SnF$_4$(001), reaction Sn(NH2)3* + F* → Sn vacancy + SnF(NH2)3(g) at a top Sn atom (originally bonded to 6 F), 1.65 nm² surface cell
functional: RPBE//r²SCAN+rVV10
remark: not checked against measurements
desorption energy of the etch product: 2.87 eV

fivefold site on the (01$\bar{1}$2) surface of FeF$_3$, reaction FeBr* + 2 F* → Fe vacancy + FeF2Br(g) at a top Fe atom (originally bonded to 5 F), 1.33 nm² surface cell
functional: rev-vdW-DF2//r²SCAN+rVV10
remark: not checked against measurements; a state may be metastable
desorption energy of the etch product: 3.67 eV

MgCl$_2$(10$\bar{1}$4), reaction Mg(SMe2)* + 2 Cl* → Mg vacancy + MgCl2(SMe2)(g) at a top Mg atom (originally bonded to 5 Cl), 1.56 nm² surface cell
functional: ωB97M-V//r²SCAN+rVV10
remark: not checked against measurements
desorption energy of the etch product: 3.36 eV

fluorinated ($\bar{1}$11) facet of m-HfO$_2$ carrying 18.3 F per square nanometre, reaction Hf(DME)* + 4 F* → Hf vacancy + HfF4(DME)(g) (DME = 1,2-dimethoxyethane) at a top Hf atom (originally bonded to 6 F; already out on the surface, 6.3 Å from its lattice site), 1.31 nm² cell of a rebuilt version of the surface
functional: HSE06-D3(BJ)//r²SCAN+rVV10
remark: not checked against measurements; includes a rearrangement of the surface; the surface has many rebuilt forms, and lower ones may exist; the surface is metastable, as it has a lower form
desorption energy of the etch product: 3.56 eV

fluorine-passivated α-Al$_2$O$_3$(0001) with 10.2 fluorine atoms per nm², reaction Al(CF3COO)* + 2 F* → Al vacancy + AlF2(CF3COO)(g) at a top Al atom (originally bonded to 3 F and 3 O), 1.37 nm² cell of a rebuilt version of the surface
functional: HSE06-D3(BJ)//r²SCAN+rVV10
remark: not checked against measurements; the surface has many rebuilt forms, and lower ones may exist
desorption energy of the etch product: 5.39 eV

fivefold site on the (01$\bar{1}$2) surface of GaF$_3$, reaction Ga(acnac)3* → Ga vacancy + Ga(acnac)3(g) (acnac = 4-iminopent-2-en-2-olate) at a top Ga atom (originally bonded to 5 F), 2.01 nm² surface cell
functional: rev-vdW-DF2//r²SCAN+rVV10
remark: not checked against measurements; a state may be metastable
desorption energy of the etch product: 3.67 eV

NiCl$_2$(10$\bar{1}$4) with one added NiCl$_2$ unit, reaction Ni(PEt3)2* + 2 Cl* → NiCl2(PEt3)2(g) at the added Ni atom (originally bonded to 4 Cl), 1.44 nm² surface cell
functional: RPBE//r²SCAN+rVV10
remark: not checked against measurements; another spin state is close in energy
desorption energy of the etch product: -0.73 eV

fluorinated (110)-oriented rutile SnO$_2$ with a surface fluorine concentration of 9.3 atoms nm⁻², reaction Sn(N2H4)2* + 4 F* → Sn vacancy + SnF4(N2H4)2(g) at a top Sn atom (originally bonded to 5 O and 1 F), 1.29 nm² surface cell
functional: r²SCAN+rVV10
remark: not checked against measurements; a state may be metastable; sensitive to the slab's thickness
desorption energy of the etch product: 4.13 eV

clean CuO(111) slab, reaction CuCl2(NH3)* + 2 H* (on O) → Cu vacancy holding 2 H + CuCl2(NH3)(g) at a top Cu atom (originally bonded to 3 O), 1.39 nm² surface cell
functional: r²SCAN+rVV10
remark: not checked against measurements; a state may be metastable; another spin state is close in energy; r2SCAN+rVV10 distorts this crystal's cell
desorption energy of the etch product: 2.81 eV

a-SiO$_2$ carrying 1.4 free OH nm⁻², reaction Si(acac)4* + 4 H* (on O) → Si vacancy holding 4 H + Si(acac)4(g) at a top Si atom (originally bonded to 4 O), 1.45 nm² surface cell
functional: ωB97M-V//r²SCAN+rVV10
remark: not checked against measurements; a state may be metastable; another Si also takes a fifth neighbour, which the equation doesn't show; one patch of a glass that a learned potential made; the site is in a strained three-membered ring; the surface is metastable, as it has a lower form
desorption energy of the etch product: 2.74 eV

clean Cu$_2$O(111) slab, reaction CuCl(py)2* + H* (on O) → Cu vacancy holding 1 H + CuCl(py)2(g) (py = pyridine) at a top Cu atom (originally bonded to 1 O), 1.24 nm² surface cell
functional: rev-vdW-DF2//r²SCAN+rVV10
remark: not checked against measurements; another spin state is close in energy; crowded by its periodic images; its electronic state is in doubt
desorption energy of the etch product: 3.13 eV

α-AlF$_3$(01$\bar{1}$2) at the hexacoordinated surface site, reaction Al(CO)2* + 3 F* → Al vacancy + AlF3(CO)2(g) at a top Al atom (originally bonded to 6 F), 1.92 nm² surface cell
functional: ωB97M-V//r²SCAN+rVV10
remark: not checked against measurements; a state may be metastable
desorption energy of the etch product: 2.83 eV

LaF$_3$(0001), reaction La(CF3COO)* + 2 F* → La vacancy + LaF2(CF3COO)(g) at a top La atom (originally bonded to 9 F), 1.33 nm² surface cell
functional: HSE06-D3(BJ)//r²SCAN+rVV10
remark: not checked against measurements
desorption energy of the etch product: 5.82 eV

surface-chlorinated monoclinic HfO$_2$($\bar{1}$11) (Cl coverage: 9.2 atoms/nm²), reaction Hf(CF3COO)* + 3 Cl* → Hf vacancy + HfCl3(CF3COO)(g) at a top Hf atom (originally bonded to 4 O and 3 Cl), 1.31 nm² surface cell
functional: r²SCAN+rVV10
remark: not checked against measurements; includes the strain of a crowded layer; may include a rearrangement of the surface
desorption energy of the etch product: 2.46 eV

β-ZrF$_4$(100) with one additional formula unit of ZrF$_4$, reaction Zr(acnac)2* + 2 F* → ZrF2(acnac)2(g) (acnac = 4-iminopent-2-en-2-olate) at the added Zr atom (originally bonded to 6 F), 1.54 nm² surface cell
functional: r²SCAN+rVV10
remark: not checked against measurements
desorption energy of the etch product: 3.27 eV

bare (111) facet of bixbyite-structured Y$_2$O$_3$, reaction YCl3(PMe3)2* + 3 H* (on O) → Y vacancy holding 3 H + YCl3(PMe3)2(g) at a top Y atom (originally bonded to 5 O), 1.94 nm² surface cell
functional: r²SCAN+rVV10
remark: not checked against measurements; a state may be metastable
desorption energy of the etch product: 6.16 eV

MnCl$_2$(10$\bar{1}$4), reaction Mn(OiPr)2* → Mn vacancy + Mn(OiPr)2(g) at a top Mn atom (originally bonded to 5 Cl), 1.58 nm² surface cell
functional: rev-vdW-DF2//r²SCAN+rVV10
remark: not checked against measurements
desorption energy of the etch product: 2.83 eV

NiF$_2$(110), reaction NiBr* + F* → Ni vacancy + NiFBr(g) at a top Ni atom (originally bonded to 5 F), 1.20 nm² surface cell
functional: HSE06-D3(BJ)//r²SCAN+rVV10
remark: not checked against measurements; a state may be metastable
desorption energy of the etch product: 4.46 eV

ZnF$_2$(101), reaction Zn(hfac)* + F* → Zn vacancy + ZnF(hfac)(g) at a top Zn atom (originally bonded to 5 F), 1.32 nm² surface cell
functional: RPBE//r²SCAN+rVV10
remark: not checked against measurements
desorption energy of the etch product: 1.34 eV